β-Si₃N₄, tantalum in an interstitial position (Taᵢ), charge -2, spin 1/2, about C1 symmetry by PBEsol on HSE06 geometries (remark: a lower, rearranged state exists) => net spin on all the N atoms 0.19 electrons, net spin on all the Si atoms 0.08 electrons, net spin on all the Ta atoms 0.73 electrons